DFT results

Within DFT-r2SCAN, SrNbWTe₅ (strontium niobium tungsten telluride) in P2₁/m, #11 is found to have a density of 6.76 g/cm³, an energy above competing phases of 86 meV/atom, a cohesive energy of 4.12 eV/atom and a states at Fermi level of 0.12 per eV per atom.
Within DFT-r2SCAN, KLaSi in P21/m is found to have a density of 2.69 g/cm³, an energy above competing phases of 82 meV/atom, a cohesive energy of 3.61 eV/atom and a states at Fermi level of 0.54 per eV per atom.
CaPd₅C₃ (calcium palladium carbide) in P3, #143 was studied in DFT-r2SCAN, where its density equals 7.96 g/cm³, its energy above competing phases equals 71 meV/atom and its states at Fermi level equals 0.72 per eV per atom.
Ni₂Cu₃ intermetallic in P-3m1, #164 was studied in DFT-r2SCAN, where its density equals 9.33 g/cm³, its energy above competing phases equals 32 meV/atom, its cohesive energy equals 4.17 eV/atom and its states at Fermi level equals 0.53 per eV per atom.
V₃Se₅ (vanadium selenide) in P-1, #2 was studied in r2SCAN+rVV10, where its density equals 5.69 g/cm³, its energy above competing phases equals 2 meV/atom, its cohesive energy equals 4.50 eV/atom and its states at Fermi level equals 0.17 per eV per atom.
Within DFT-r2SCAN, MgScTiS₄ (magnesium scandium titanium sulfide) in Pm, #6 is found to have a density of 2.81 g/cm³, an energy above competing phases of 35 meV/atom and a cohesive energy of 5.00 eV/atom.
ScWAs₃ (scandium tungsten arsenide) in P1, #1 was studied in r2SCAN+rVV10, where its density equals 8.08 g/cm³, its energy above competing phases equals 126 meV/atom, its cohesive energy equals 4.93 eV/atom and its states at Fermi level equals 0.32 per eV per atom.
Sr₂Nb₂O₅ (strontium niobium oxide) in P-1, #2 was studied in DFT-r2SCAN, where its density equals 5.50 g/cm³, its energy above competing phases equals 87 meV/atom and its cohesive energy equals 6.24 eV/atom.
AgPdNbO₄ (silver palladium niobium oxide) in Imma, #74 was studied in DFT-r2SCAN, where its density equals 6.50 g/cm³, its energy above competing phases equals 161 meV/atom and its cohesive energy equals 5.04 eV/atom.
BaAu2S2 in I41/amd was studied in DFT-r2SCAN, where its density equals 7.30 g/cm³, its energy above competing phases equals -59 meV/atom and its cohesive energy equals 4.06 eV/atom.
Within r2SCAN+U, ZnNi₂ZrO₅ (zinc nickel zirconium oxide) in Cm, #8 is found to have a density of 5.91 g/cm³ and an energy above competing phases of 97 meV/atom.
Fe₃Pd₄Al₈ intermetallic in I4/mmm, #139 was studied in DFT-r2SCAN, where its density equals 6.38 g/cm³, its cohesive energy equals 4.53 eV/atom and its states at Fermi level equals 0.305 per eV per atom.